DFT results

Q: What does PBEsol ΔSCF on r²SCAN+rVV10 geometries give for a surface Hf atom (bonded to 3 O and 3 F, and to N of the adsorbate; 2.6 Å below the adsorbate-free surface's top heavy atom) beside intact adsorbed HfCp(NMe2)3 on a-HfO$_{2}$ (6.7 F/nm²) (adsorbed at a surface density of 0.84 × 10¹⁴ per cm²) (remark: its lab check passed, but had no case like this; one small patch, and a learned potential made the glass; the surface is metastable, as it has a lower form; less sure for a transition metal in a compound)?
A: The core-level Hf 4f7/2 binding-energy shift (relative to the substrate's own line) is 0.60 eV.